First-principles data

| crystal | case | functional | remark | Fermi level position above the GaAs VBM where the stable charge state changes between 0 and -1 [eV] |
|---|---|---|---|---|
| near-interface O vacancy in HfO$_{2}$/GaAs(110) | interface 1 (upper GaAs(110) against HfO$_{2}$) + 4.2 Å into a-HfO$_{2}$, site with 4 bonded Hf | HISS | one site in one model; the glass itself may hold the carrier; includes a wider rearrangement of the stack; the same calculation in HSE06 missed its lab check | 1.60 |